Computed values

r²SCAN run on orthorhombic perovskite lanthanum chromite, temperature: 300 (remark: without scattering by spins) finished: κ_L along the highest-κ direction at 300 K (r2SCAN, BTE) = 6.40 W m-1 K-1, r2SCAN-BTE orientationally averaged lattice thermal conductivity at 300 K in the isotopically pure limit = 5.85 W m-1 K-1, lattice thermal conductivity along the a axis at 300 K from the Boltzmann transport equation with r2SCAN = 6.28 W m-1 K-1, BTE-calculated b-direction phonon thermal conductivity κ_ph at 300 K in r2SCAN = 4.80 W m-1 K-1, c-axis κ_lat at 300 K from first-principles Boltzmann transport (r²SCAN) = 6.40 W m-1 K-1; vs measured: thermal conductivity = 0.04 W/(cm K) (perovskite)
HSE run on hexagonal InGaO3 (P63/mmc) finished: calculated energy band gap = 3.26 eV; vs measured: InGaO3 (β-Ga2O3 type, C2/m): band gap = 3.3 eV (approximate)
r2SCAN+rVV10 run on Cs2KTlF6 (111) surface (Fm-3m, No. 225) finished: surface formation energy = 0.42 J/m^2
GGA-PBEsol run on RuRhAl2 (Fm-3m) finished: E_f = -0.90 eV/atom
HSE run on CsTaO3 (cesium tantalate) (R-3, No. 148) finished: mean atomic volume = 18.9 A^3/atom
Boltzmann equation in r2SCAN+rVV10, with Au's mass set to 107.9 run on AuAlTe2 (I-42d, No. 122), temperature: 300, mass of: Au, mass: 107.9 finished: average phonon linewidth-to-frequency ratio at 300 K from the r2SCAN Boltzmann transport equation with the mass of one element modified = 13.2 %
HSE run on LiBaIrF6 (F-43m, No. 216) (remark: with a line 98% as strong at 588 cm⁻¹) finished: dominant Raman peak frequency from the HSE06 hybrid functional = 91 cm⁻¹
r²SCAN run on TiTa17C9 (R3m) finished: E_f = -0.70 eV/atom
G0W0 with spin-orbit coupling run on Ba2Ge4Te3Se7 (F-43m) finished: calculated energy band gap = 2.13 eV
HSE run on MgTi4Ni4ZnGe5 (R3m, No. 160) finished: magnetization M = 0.00 Bohr magnetons per atom
Boltzmann equation in PET-MAD, on a structure that the potential relaxed and DFT didn't run on CaCdZnAs2 (P21/m), temperature: 300 finished: direction-averaged lattice thermal conductivity at 300 K from the phonon BTE with a machine-learning interatomic potential = 2.26 W m-1 K-1, largest eigenvalue of the κ_l tensor at 300 K (MLIP + BTE) = 2.55 W m-1 K-1, smallest principal value of the MLIP-based BTE lattice thermal conductivity tensor at 300 K = 1.93 W m-1 K-1, ratio of maximum to minimum directional lattice thermal conductivity at 300 K from the Boltzmann transport equation with a machine learning interatomic potential = 1.32, κ_L,avg (300 K, isotopically pure, BTE, MLIP) = 2.27 W m-1 K-1, MLIP-BTE average phonon linewidth normalized by frequency at 300 K = 3.16 %
r2SCAN+U run on Cu3FeTa3O12 (R-3, No. 148) finished: mean atomic volume = 11.1 A^3/atom
HSE run on W2SiTeSe5 (P2, No. 3) finished: calculated energy band gap = 1.88 eV
r2SCAN+rVV10 run on ordered TiNI0.5Cl0.5 (Pmma, No. 51) finished: mean atomic volume = 22.1 A^3/atom
r2SCAN, Reuss's bound at 300 K run on NdAg2Ge2 (I4/mmm, No. 139) finished: r2SCAN-calculated K_Reuss at 300 K = 84.9 GPa
GGA-PBEsol run on Mg13Ag12Al4Ge16 (I-43m, No. 217) finished: magnetization M = 0.00 Bohr magnetons per atom